Computed values

PBEsol run on Cu2CdSiSe3Te (Cm), (010) surface, 12.3 Å film finished: surface energy σ = 0.51 J m⁻²
DD-RSH-CAM run on NaLiTe (P-62m) finished: computed widest DOS gap near the Fermi level EF = 3.565 eV, computed ε(lowest unoccupied) − ε(highest occupied) = 3.565 eV